Computed values

| crystal | case | method | remark | result |
|---|---|---|---|---|
| the gas-phase dissociation ZrCl3(SMe) → ZrCl2(SMe) + Cl | - | B2GP-PLYP-D3(BJ)//ωB97X-D3(BJ) | not checked against measurements | BDE at 0 K 5.07 eV |
| the hcp Ru(0001) / Zr-terminated CuAl2-type Zr2Si(110) junction | listed from the bottom up, matched at 4:1 surface cells, strained by up to 1%, each crystal's close-packed rows turned from the last one's by 27° | LAK + Landauer transport | the same calculation in r2SCAN missed its lab check on sharp joins of pure metals; an idealized interface | AR 5.34 fΩ m²; mean electron reflection probability for incidence from the lower Ru 91.9 %; mean electron reflection probability for incidence from the upper Zr2Si 52.5 %; conductance per area from the Landauer formula 0.1352 ×10¹⁵ S/m² |